LAK on r2SCAN geometries run on a-InGaZnO4 cooled at a rate of 270 × 10¹² K/s, Ga atom (bonded to 4 O; 3.13 Å from the defect) at interstitial H (charge -1; as H on metal; nearest metals In at 1.9 Å, In at 1.9 Å, Zn at 2.9 Å, Ga at 3.1 Å and Zn at 3.7 Å) (remark: such values missed their lab check; a learned potential made the glass; usually not the lowest form at this charge) finished: quadrupole coupling C_Q of ⁷¹Ga = -21.3 MHz
rev-vdW-DF2 run on the reaction SiF4* → SiF3* + F* on Mo(110) precovered with 14.3 Si per nm², 1.12 nm² cell (remark: this method missed its lab check on clean surfaces' barriers; the clean surface's value is doubtful; it binds differently on the clean surface) finished: energy of the transition state less that on the clean surface, both relative to the gas = 0.73 eV
optB88-vdW//rev-vdW-DF2 run on SiCl3N(CH3)2 adsorbed on Si-terminated Mo5Si3(110) (remark: the same calculation in rev-vdW-DF2 missed its lab check) finished: adsorption energy (negative if bound) = -0.73 eV, formation energy (against CH4(g), NH3(g), SiH4(g), HCl(g) and H2(g)) = -1.94 eV
r2SCAN-D4//ωB97X-D3(BJ) run on gaseous LiF, name: lithium fluoride (remark: this method's mean absolute error is over its lab check's limit) finished: adiabatic electron affinity = 0.40 eV
r2SCAN+rVV10 run on Pbcn-Hf0.5Zr0.5O2 containing 12.5 at.% Al (cation basis) and 6.25 at.% F (anion basis), zero pressure, one Hf14Zr14Al4O60F4 SQS (remark: not checked against measurements) finished: shortest edge of the pseudocubic cell = 4.962 Å, middle edge of the pseudocubic cell = 5.100 Å, longest edge of the pseudocubic cell = 5.312 Å
r²SCAN run on additional F atom in a-Ta4N5, in one cell, at the most stable site, with nearby atoms Ta 2.23, Ta 2.26, N 2.44, Ta 2.65, Ta 2.73 Å away (remark: a learned potential made the glass) finished: vibrational frequency of F in the fixed host (lowest of three modes) = 202 cm⁻¹, vibrational frequency of F in the fixed host (middle of three modes) = 271 cm⁻¹, vibrational frequency of F in the fixed host (highest of three modes) = 368 cm⁻¹
r2SCAN+rVV10 run on clean NiO(100), etch step F2(g) → 2 F (each on 1 Ni) (F2 breaking its F-F bond), cell area 1.38 nm² (remark: not checked against measurements; no Hubbard U) finished: reaction energy (from the separated reactants to the product) = -4.03 eV
HSE06-D3(BJ)//r2SCAN+rVV10 run on α-cristobalite SiO2(101) with single silanols (one OH per surface Si) at 4.9 per nm², reaction O-SiHCl2* + NH3 → O-SiHCl(NH2)* + HCl (co-reactant's ligand exchange; following O-H* + SiHCl3 → O-SiHCl2* + HCl; the grafted Si is bonded to one O of the surface), surface supercell of 1.63 nm² (remark: r2SCAN+rVV10 missed its lab check on barriers) finished: activation barrier (from the adsorbed state) = 0.48 eV, transition-state energy (relative to the separated reactants) = -0.24 eV, reverse barrier (from the adsorbed state) = 0.36 eV, overall barrier (largest rise from any state to a later one, desorption included) = 0.91 eV
HSE run on β-silicon nitride, Ir_i, M_tot = 2 μ_B at q = +1, M_tot = 1 μ_B at q = 0 (remark: other motions may carry the capture; such barriers missed their lab check, and real ones can be far lower) finished: Marcus capture barrier (electron capture at charge +1) = 0.32 eV
transition-state theory on r2SCAN+rVV10 run on amorphous Al2O3 with 7.2 OH per nm², MoO2Cl2 adsorbed on a full inhibitor layer of CF3COOH (bound by CF3COOH + OH* → C2O2F3* + H2O; 3.6 per nm²), less one molecule per cell,, 1.11 nm² cell, gas at 10 Pa (remark: not checked against measurements; one patch of a glass that a learned potential made; the slab has a lower form; with estimated vibrations) finished: log10 of the equilibrium fractional coverage by the intact molecule, ignoring reactions (400 °C) = -5.4
RPBE//rev-vdW-DF2 run on decomposition of surface-bound SiHF2 to surface-bound SiF2 and hydrogen adatom on Rh(211) (remark: the saddle is mainly another motion than the bond's breaking) finished: activation barrier from the adsorbed reactant = 0.01 eV
HSE06+rVV10 on r2SCAN+rVV10 geometries run on isolated platinum atom on a free-standing hexagonal BN monolayer with a quadruple vacancy, formed by removing one B atom and the three atoms bonded to it, adsorption minimum, periodically repeated 68-atom sheet finished: highest filled level relative to the vacuum (on the atom's side) = -5.67 eV, lowest empty level relative to the vacuum (on the atom's side) = -1.94 eV
r²SCAN run on HfSiO4 (I41/amd), vacancy of Hf next to a vacancy of O, in its lowest form at each charge (remark: not checked against measurements) finished: relaxation volume (charge -3, Fermi level at the valence band top) = 8.2 Å³, relaxation volume (charge -3, Fermi level at the conduction band bottom) = -3.7 Å³
rev-vdW-DF2 run on Ru(dmpd)2 adsorbed on Ru(0001), dmpd: 2,4-dimethylpentadienyl (remark: this method missed its lab check on binding energies) finished: harmonic free energy of adsorption at 10 Pa (200 °C) = 0.19 eV, harmonic free energy of adsorption at 10 Pa (300 °C) = 0.48 eV, harmonic free energy of adsorption at 10 Pa (400 °C) = 0.76 eV
r²SCAN run on MnP-type palladium monosilicide (remark: not checked against measurements) finished: share of the projected density of states at the Fermi level (Si s orbitals) = 12 %, share of the projected density of states at the Fermi level (Si p orbitals) = 46 %, share of the projected density of states at the Fermi level (Si d orbitals) = 1 %, share of the projected density of states at the Fermi level (Pd s orbitals) = 2 %, share of the projected density of states at the Fermi level (Pd p orbitals) = 3 %, share of the projected density of states at the Fermi level (Pd d orbitals) = 37 %
r2SCAN-D4/SMD//B3LYP-D4 run on Si–N bond-breaking step in wet etching of silicon nitride by aqueous HF2⁻ (SiH-NH at one corner of a Si4(NH)6 cage cluster, H at the others), 3 added explicit waters, c(etchant) = 1 mol/L, along the associative path (remark: this method missed its lab check; in ωB97M-V/SMD it lies below a neighboring minimum, so is no barrier from that side) finished: Gibbs energy of the second transition state relative to the separated reactants (Si-N breaks, 25 °C) = -40.2 kJ/mol
scalar-relativistic r2SCAN run on isolated neutral In–Sn diatomic system, lowest-lying electronic state obtained finished: highest occupied orbital energy (1.4 Å apart) = -5.48 eV, highest occupied orbital energy (1.5 Å apart) = -5.28 eV, highest occupied orbital energy (1.6 Å apart) = -5.11 eV, highest occupied orbital energy (1.8 Å apart) = -4.83 eV, highest occupied orbital energy (2 Å apart) = -4.57 eV, highest occupied orbital energy (2.2 Å apart) = -4.42 eV
r2SCAN on HSE06 geometries run on Si (silicon), Se_Si–Vac_Si center, charge +1, spin 1/2, about Cs symmetry, nucleus: Si with 4 Si at 2.34 to 2.38 Å, 5.92 Å from the atom with the most spin, mean of 2 alike finished: net spin on the atom (in its Voronoi cell) = 0.025 electrons
r2SCAN-D4/SMD//B3LYP-D4 with 12 explicit outer waters run on ligand exchange [TaO(OH)3(H2O)2] + C5H2F6O2 → [Ta(C5HF6O2)(OH)4] + 2 H2O in water, ligand, in any protonation state: hexafluoroacetylacetonate (remark: not checked against measurements, and ωB97M-V/SMD's mean absolute error on binding constants is 1.8 log units) finished: log10 of the equilibrium constant at 25 °C = 9.0
r2SCAN-D4/SMD//B3LYP-D4 with no outer waters run on the aqueous half-reaction [MoF3(OH)(H2O)2] + H⁺ + e⁻ ⇌ [MoF3(H2O)3] (remark: the same calculation in ωB97M-V/SMD missed its lab check; the method's mean absolute error on like measurements is 0.26 V) finished: standard reduction potential vs SHE = -0.44 V
PBE0-D3(BJ)//ωB97X-D3(BJ) run on gas-phase DEA reaction e⁻ + CCl → C⁻ + Cl (remark: not checked against measurements) finished: thermochemical threshold energy at 0 K = 2.90 eV
scalar-relativistic PBE0 run on an isolated pair of neutral Al and Zn atoms, lowest electronic state found, relative to the separate atoms (remark: not checked against measurements) finished: interaction energy (0.2 Å apart) = 7446.3 eV, interaction energy (0.25 Å apart) = 4713.7 eV, interaction energy (0.3 Å apart) = 3080.1 eV, interaction energy (0.35 Å apart) = 2087.8 eV, interaction energy (0.4 Å apart) = 1455.8 eV, interaction energy (0.45 Å apart) = 1043.2 eV
r2SCAN + Boltzmann transport run on single C adatom per surface supercell on the Al-terminated (111) face of CsCl-structured NiAl, simulation cell covering 128 Å² of surface (remark: this method missed its lab check on pure metals) finished: diffuseness 1 - p of electron scattering (share of drift momentum lost, 0 if specular) = 0.840, added resistivity times thickness per surface of a thick film = 13.26 μΩ cm nm, diffuse-scattering cross-section per defect = 8.3 Å², rise in resistivity times thickness over the clean surface's, scaled to one defect per nm² = 1.30 μΩ cm nm
ωB97M-V//ωB97X-D3(BJ) run on gaseous Fe(CO)2(NO)2, name: dicarbonyldinitrosyliron (remark: not checked against measurements; spin-contaminated) finished: vertical ionization energy = 8.70 eV, adiabatic ionization energy = 7.58 eV, vertical electron affinity = 0.83 eV, adiabatic electron affinity = 1.64 eV